First-principles data

formula; space group; case; theory; calculated largest E_g near the Fermi energy [eV]; calculated HOMO-LUMO energy gap ΔE_HL [eV]
LuSi2NbO8; #119; B substituting for Si (site 2 of 2), 1 out of 6; PBEsol; 2.549; 0.028